With r2SCAN + Kubo-Greenwood on PBEsol geometries, we obtain for C atoms dispersed at random in the lattice interstices of Co in P6_3/mmc, hexagonal (6.2 per 100 host sites, ferromagnetic initial configuration, static lattice, directionally averaged) (remark: not checked against measurements; functionals differ widely on it; this functional tends to overestimate metals' moments) a residual resistivity ρ_↑ of the spin channel parallel to the initial magnetic moments of 69 uOhm cm and a spin-resolved residual resistivity for spin opposite to the starting magnetization of 95 uOhm cm.